Within r²SCAN+rVV10, a C atom (in C2H6Ga; bonded to 3 H and Ga; one of 2 alike) of reacted GaMe3 (split into C2H6ClGa (with Cl from the slab, with no bond to the surface) and CH3 (on Si)) on (101) face of alpha-cristobalite (SiO₂) bearing 4.9 chlorine atoms per square nanometer (coverage 0.61 per nm²) (remark: other products may be lower) is found to have a bond length d(C-H) of 1.09 Å, a bond length d(C-Ga) of 1.94 Å and a height along the surface normal, measured from the adsorbate-free slab's topmost heavy atom of 1.6 Å.
A C atom (in C4H10AlO; bonded to 3 H and C; one of 2 alike) of the adsorbed product of the step AlMe2(OiPr) → AlMe(OiPr)* + Me* on clean β-Si₃N₄(0001) slab (coverage 0.67 per nm²) was studied in r²SCAN+rVV10 (remark: the surface is metastable, as it has a lower form; the product may have lower forms), where its bond length d(C-H) equals 1.09 Å, its d(C–C) equals 1.51 Å and its height along the surface normal, measured from the adsorbate-free slab's topmost heavy atom equals 3.2 Å.